First-principles data

In substituting for Mn in a sheet of HMnCl3 (1 in 6) was studied in r2SCAN meta-GGA (remark: not the ground state), where its total spin magnetic moment of the cell equals 26 μ_B and its highest spin moment of any atom equals 4.559 μ_B.
Co substituting for Cu in stannite Cu2ZnGeSe4 in I-42m (1 in 8) was studied in DFT (PBEsol) (remark: doubtful: the moment doesn't fit the electron count, so bands are partly filled on this k-mesh), where its total spin magnetic moment of the cell equals 2.369 μ_B and its highest spin moment of any atom equals 1.767 μ_B.
Bi substituting for Te (site 2 of 3) in K2Sb2SeTe3 in P1 (1 in 12) was studied in MS1, where its total spin magnetic moment of the cell equals 1.002 μ_B and its highest spin moment of any atom equals 0.329 μ_B.
Within PBEsol+D3(BJ), Li substituting for Zn (site 1 of 3) in CaZn7O8 in P3m1 (14.3% Li) (remark: doubtful) is found to have a total spin magnetic moment of the cell of 0.006 μ_B and a highest spin moment of any atom of 0.001 μ_B.